Calculated properties

Hf2ZrTiN4 (Cm), -0.8% equibiaxial strain in (001)
functional: PBE
average DOS within approximately ±0.2 eV of the Fermi level: 0.371 states/eV per atom
ΔE vs. the undeformed cell: 2.698 meV atom⁻¹
mean in-plane stress σ_∥ (positive = tensile): -4.389 GPa

SnTiMoTe6 (Cm), +1% equibiaxial strain in (001)
functional: LDA
average DOS within approximately ±0.2 eV of the Fermi level: 0.523 states/eV per atom